Computed values

r²SCAN+rVV10 gives the reaction 1/2 O2(g) → O(surface) on initially bare Nb(110), after adsorbing 3.3 O per nm² (0.92 nm² cell) (remark: this method missed its lab check) a ΔEr averaged over coverage from 0 to this value of -5.26 eV and a mean reaction energy between 1.1 nm⁻² and this coverage of -5.31 eV. HSE06 predicts that a substitutional Hg atom in Ge (at the measured lattice, charge 0, spin 1, about C3v symmetry, nucleus: Ge with 4 Ge at 2.44 to 2.46 Å, 4.01 Å from the atom with the most spin, mean of 6 alike) (remark: the ground state is unsure; probably depends on the cell's size; sensitive to the k-mesh) has a spin-up minus spin-down electron count in the atom's Voronoi cell of 0.037 electrons, a Ns↑ − Ns↓ in the atom's PAW sphere of 0.001 electrons, a p contribution to the site's PAW-sphere spin magnetisation of 0.020 electrons and a Nd↑ − Nd↓ in the atom's PAW sphere of 0.003 electrons. rev-vdW-DF2 gives CH₃OH(ads) → CH₃(ads) + OH(ads) on Cp-precovered Mo(110) (2.3 (Cp) per nm²) (1.75 nm² cell) (remark: this method missed its lab check on clean surfaces' barriers; the clean surface's cell may differ in width) an ETS(covered) − ETS(clean), both relative to the gas phase of 0.06 eV. PBEsol ΔSCF on r²SCAN+rVV10 geometries gives a surface Ta atom (bonded to 5 N, and to O of the adsorbate; 0.6 Å below the adsorbate-free surface's top heavy atom; one of 3 alike) beside intact adsorbed Si(OEt)4 on structurally distorted (100)-oriented cubic TaN with a bare surface (coverage 0.65 per nm²) (remark: its lab check passed, but had no case like this; the thin slab distorts; the surface is metastable, as it has a lower form; the slab is probably too thin, so it may be 0.4 eV off) a Ta 4f7/2 relative binding energy (substrate line set to zero) of -0.10 eV. r²SCAN+rVV10 gives a free-standing (101) film of 8 cation layers cut from polar orthorhombic (Pca21) Hf0.5Zr0.5O2 (polar axis c, Hf and Zr in alternate planes, with 1 HCl taken up on each face per 37 Å² cell) (remark: not checked against measurements; it may have no barrier to the lower form; only metastable) a separation of cation layers 7 and 8 (layer 1 at the face with positive polarization charge) of 1.697 Å. r2SCAN predicts that an O atom (bonded to 3 In; 3.97 Å from the defect) at interstitial H (charge -1; as H on metal; nearest metals In at 1.9 Å, In at 2.2 Å, In at 2.7 Å, In at 2.8 Å and Ga at 2.9 Å) in amorphous 3:2:1 indium-gallium-zinc oxide (remark: not checked against measurements; a learned potential made the glass; usually not the lowest form at this charge; without the cell's charged background, about 0.2 eV higher per unit of positive charge; with the core hole its sign may differ) has a ΔEB(O 1s, initial state) with respect to the pristine-film O average of -0.31 eV and an O 1s BE shift (initial state only, same atom, defective minus pristine) of 0.13 eV. PBEsol ΔSCF on r²SCAN geometries gives the Al–F complex (Al_Ti–F_O) in tetragonal SrTiO₃ (I4/mcm) (charge 0, on the O site with 2 Ti at 1.96 Å and 4 Sr at 2.76 Å, atom: F with 1 Al at 1.95 Å, 1 Ti at 2.21 Å and 4 Sr at 2.71 to 2.84 Å, part of the defect) (remark: such values missed their lab check, which had only other elements) a ΔEB(F 1s) relative to F_O (q = +1) of 0.17 eV. LAK on r²SCAN geometries predicts that an O atom (bonded to 1 In and 3 Zn; 3.59 Å from the defect) at two interstitial H from a split H2 (charge 0; as one H on metal and a hydroxyl; the metals nearest to either H are Zn at 1.7 Å, Zn at 1.7 Å, Zn at 2.3 Å, Zn at 2.4 Å and Zn at 2.6 Å) in amorphous In-Zn oxide (In:Zn = 1:5) (remark: such values missed their lab check; a learned potential made the glass) has a ¹⁷O quadrupole coupling C_Q (eQV_zz/h) of 1.86 MHz. optB88-vdW//rev-vdW-DF2 gives the decomposition of TaF₅* to TaF₄* + F* over silicon-terminated TaSi₂(10-12) with preadsorbed tantalum (17.7 atoms/nm²) (1.53 nm² cell) (remark: the same calculation in rev-vdW-DF2 missed its lab check on clean surfaces' barriers; the layer has a lower arrangement that the search missed; the surface itself rearranges; a lower path, on which other bonds change too, may exist) a transition-state energy referenced to the vapor-phase reactant of -4.31 eV and an ETS(covered) − ETS(clean), both relative to the gas phase of -3.91 eV. r²SCAN+rVV10 predicts that a single W atom adsorbed on Fe(100) (remark: this method missed its lab check on barriers) has a hopping barrier along the easiest diffusion direction of 0.484 eV and an adatom–substrate atom exchange barrier of 0.530 eV. RPBE//rev-vdW-DF2 gives the dissociation of adsorbed HCOOH into CHOH* and O* on Ru(0001) bearing 1.3 1,5-cyclooctadiene per nm² (1.59 nm² cell, cod: 1,5-cyclooctadiene) (remark: the clean surface's cell may differ in width) an ETS(covered) − ETS(clean), both relative to the gas phase of 0.12 eV. rev-vdW-DF2//r²SCAN+rVV10 gives the reaction Al(SCH3)2* + F* → Al vacancy + AlF(SCH3)2(g) at a top Al atom (originally bonded to 3 O and 3 F) on fluorinated α-phase Al₂O₃(0001) with 15.3 F per square nanometre (1.37 nm² cell) (remark: not checked against measurements; a state may be metastable) an energy cost of releasing the etch product from the surface into the gas phase of 2.00 eV. B3LYP-D4/C-PCM predicts that GeH(SiH₃)₂-OH (SiGe cluster model) + H2O at TS1 of aqueous Ge-O bond cleavage (3 further explicit waters, in pure water, associative path; at this point: Ge-O forms and 2 H transfers) has a Ge-O bond distance (bond to the leaving group) of 2.091 Å, a magnitude of the imaginary vibrational frequency of 230 1/cm, a forming Ge–O bond distance of 2.300 Å and a ∠(incoming group···central atom–leaving group) of 167 °. PBEsol predicts that a 2-atom Nb cluster on a free monolayer of MoS2, with one top S in 16 missing (lowest form found, unreacted with the surface) (remark: the same calculation in r2SCAN+rVV10 missed its lab check; rests on an intact structure that is metastable against reacting with the surface; the program warned about an electronic state; the flat form isn't level) has a mean adsorption energy per atom relative to free atoms (positive = exothermic) of 5.96 eV. PBEsol gives Ba₄Hf₃O₁₀ in the Ruddlesden-Popper structure ((001) film at -2% biaxial strain, space group Cmce, the ideal Ruddlesden-Popper cell's axes a ≤ b) (remark: the same calculation in r2SCAN+rVV10 missed its lab check; r2SCAN+rVV10 missed a lab check of how strain shifts anatase's soft mode) a soft-mode frequency ωs in the a direction of 118 1/cm, a soft-mode frequency ωs in the b direction of 118 1/cm, a soft-mode wavenumber along c of 132 1/cm, an a-axis soft-mode contribution normalized to the a-axis ionic dielectric constant of 0.10, a b-axis soft-mode contribution normalized to the b-axis ionic dielectric constant of 0.10 and a soft-mode fraction of the ionic dielectric tensor component ε_ion,cc of 0.20. r2SCAN predicts that an added Na atom in ZrSi2 (Cmcm) (having taken the site of one Si, which it pushed off) has a net Bader charge of sodium of 0.72 e, a local magnetic moment on Na of 0 μ_B, an Ω_rel of 20.4 Å^3, a minimum Na-Si distance of 2.46 Å and a minimum Na-Zr distance of 2.65 Å. HSE06 gives the Be–Be complex (Be_Ga–Be_Ga) in monoclinic Ga₂O₃ (charge -1, spin 1/2, on the Ga site with 4 O at a mean 1.84 Å and the Ga site with 4 O at a mean 1.84 Å, about Cs symmetry, nucleus: O with 1 Be at 1.64 Å and 2 Ga at 1.90 to 1.93 Å, 2.7 Å from the atom with the most spin, mean of 2 alike) a smallest-magnitude principal value of the ¹⁷O hyperfine tensor of 1.43 MHz, a ¹⁷O principal hyperfine coupling constant (middle by magnitude) of 1.51 MHz, a ¹⁷O principal hyperfine coupling constant (largest in magnitude) of -10.4 MHz and a core-polarisation term of the isotropic ¹⁷O HFCC of 3.07 MHz. r2SCAN predicts that the 11 O atoms (those within 4 Å of the defect) at an O vacancy (charge +2; the missing O was bonded to 4 In; nearest metals In at 1.8 Å, In at 2.3 Å, In at 2.5 Å, In at 2.8 Å and Ga at 3.5 Å) in amorphous In-Ga oxide (In:Ga = 2:1) (remark: not checked against measurements; a learned potential made the glass; includes a lasting rearrangement of the glass; without the cell's charged background, about 0.2 eV higher per unit of positive charge) has an average defect-induced change in the initial-state O 1s binding energy of the same atoms of 0.27 eV. HSE06 gives the Be–Zn complex (Be_Al–Zn_Al) in AlN (charge +1, spin 3/2, about Cs symmetry) (remark: a lower, rearranged state exists; a state with opposed spins is lower; the ground state is unsure) a total spin population on the Al atoms of 0.01 electrons, a total spin population on the Be atoms of 0.01 electrons, a total spin population on the N atoms of 2.87 electrons and a total spin population on the Zn atoms of 0.10 electrons. r²SCAN+rVV10 predicts that an unsupported (111) nanosheet comprising 6 cationic layers of orthorhombic Pca21-ZrO₂ (polar axis c, with 1 × (OH⁻ added on the positive face and H⁺ added on the negative face), doped with 1 La for Zr and 1 interstitial H per 46 Å² cell, dopants in the outermost cation layer at the polarization's positive face) (remark: not checked against measurements; sensitive to the arrangement of H; the k-mesh can miss a band edge) has an ionisation energy of the positively polarised face of 6.12 eV, an IP on the negative side of the polarization of 6.30 eV, an electron affinity χ of the positively poled surface of 1.84 eV, an electron affinity of the negative polar surface of 2.02 eV and a computed band-gap energy (counting any surface states) of 4.28 eV. r²SCAN on HSE06 geometries gives Sn on Ga's site next to a vacancy of Ga in zinc-blende GaAs (F-43m) (charge -1, spin 1/2, about C1 symmetry, nucleus: As with 4 Ga at 2.45 to 2.48 Å, 4.07 Å from the atom with the most spin, the lower in isotropic coupling's size of 2 such) (remark: probably depends on the cell's size; sensitive to the k-mesh) a spin-up minus spin-down electron count in the atom's Voronoi cell of 0.037 electrons. HSE06 gives the C–vacancy complex (C_N–V_B) in h-BN (at the measured lattice, charge -1, spin 1/2, about C1 symmetry, nucleus: B with 3 N at 1.42 to 1.47 Å, 2.4 Å from the atom with the most spin) (remark: a lower, rearranged state exists; in a test radical the isotropic part was over 25% off the all-electron value) a smallest-magnitude ¹¹B A-tensor principal component of -0.05 MHz, a middle ¹¹B hyperfine tensor eigenvalue (ordered by magnitude) of -2.49 MHz, a largest-magnitude principal value of the ¹¹B hyperfine tensor of 3.78 MHz and a core-polarization contribution to the ¹¹B isotropic hyperfine coupling constant of -3.23 MHz. G0W0@ωB97X-D3(BJ)//ωB97X-D3(BJ) predicts that gaseous B(OMe)2 (name: dimethoxoboron) (remark: not checked against measurements) has an electron binding energy of occupied level 7, numbered downward from the highest with degenerate levels taken together of 15.2 eV, an electron binding energy of occupied level 8, numbered downward from the highest with degenerate levels taken together of 15.3 eV, an electron binding energy of occupied level 9, numbered downward from the highest with degenerate levels taken together of 16.0 eV, an electron binding energy of occupied level 10, numbered downward from the highest with degenerate levels taken together of 16.2 eV, an electron binding energy of occupied level 11, numbered downward from the highest with degenerate levels taken together of 16.4 eV and an electron binding energy of occupied level 12, numbered downward from the highest with degenerate levels taken together of 17.1 eV. HSE06 on r²SCAN geometries predicts that a Zn atom (bonded to 4 O; 2.50 Å from the defect) at interstitial H (charge -1; as a hydroxyl; nearest metals Zn at 2.4 Å, Zn at 2.5 Å, Zn at 2.6 Å, Zn at 2.8 Å and In at 3.3 Å) in amorphous In-Zn-O with In:Zn = 1:1 (remark: such values missed their lab check; a learned potential made the glass; it may ionize in a larger cell; metals trap two of the electrons, and in HSE06 such forms are almost never as stable as charge +1) has an electric quadrupole interaction constant C_Q(⁶⁷Zn) of 15.2 MHz.